Formula	System	Functional	Remark	Core-level O 1s binding-energy shift (relative to O bonded to H and P in gaseous BuPO3H2) [eV]
Cl-terminated Si(100)-(2×1) (one Cl per dimer atom)	O atom (in C4H11O3P; bonded to H and P; donating an H bond to Cl; one of 2 alike) of reacted BuPO3H2 (bonded to the surface, from which Cl came loose), coverage 0.42 per nm²	PBEsol ΔSCF on r²SCAN+rVV10 geometries	not checked against measurements; other products may be lower	-0.57